crystal  symmetry  case  functional  γ_surf [J m-2]
ordered Cd0.5Zn0.5S  R32  (12-32) slab  r2SCAN+rVV10  0.38
LaPt2Si  I41/amd  (116) slab  r2SCAN  1.10
Ta14NbSn  Cmmm  (001) slab  r2SCAN  2.17
aluminum antimonate  P2/c  (11-1) slab  r2SCAN  1.43